Calculated properties

According to r²SCAN+rVV10, the etch step (*Ge)2GeF2 + HF(g) + NH3(g) → (*Ge)GeF3 + *GeH + NH3(g) (HF breaking the Ge-Ge back bond, with NH3 as the proton's relay; once the site has reacted with 1 HF) on H-terminated Ge(100)-(2×1) (one H per dimer atom) (1.28 nm² cell) has an outward surface dipole change per cell from before to after the step, with any gas-phase product removed of -0.13 e Å. At the r²SCAN+rVV10 level, the etch step (*Si)2(*SiF)Si• + SF4(g) → (*Si)2(*SiF)SiF + SF3(g) (the dangling bond taking F from SF4) on F-terminated Si(100)-(2×1) (one F per dimer atom) (1.18 nm² cell) (remark: a structure isn't fully relaxed) shows an outward surface dipole change per cell from before to after the step, with any gas-phase product removed of -0.12 e Å.